Bi at the Σ3 (112)[1-10] symmetric tilt grain boundary in bcc Mo, one solute atom per 0.73 nm² by DFT-PBEsol (remark: only its sign in r2SCAN was checked against measurements) -> ΔW_sep per solute atom (Rice-Wang), solute at the most stable site of either fracture surface, negative for embrittlement -3.88 eV